First-principles data

Crystal	Space group	Case	Functional	Remark	Result
C2 Mg1	No. 136	biaxial ε∥ = -0.75%, (110) plane	HSE06	-	conduction-band effective mass 0.41 m₀
Sr4Sc2C	I41/amd	at 4.5 GPa	r²SCAN	-	a 5.379 angstrom; lattice parameter c 30.07 angstrom; mass per unit volume 3.454 g/cm3; average nearest-neighbor distance 2.754 angstrom; shortest C nearest-neighbour distance 2.492 angstrom; first-shell C bond distance (max.) 2.695 angstrom
hexagonal La2O3	No. 164	-	WC	doubtful	conduction-band effective mass 1.34 m₀
FePd2Ni5	I4/mmm	at 1.5 GPa	PET-OMat-S (machine-learned potential)	-	V/N 12 Å^3/atom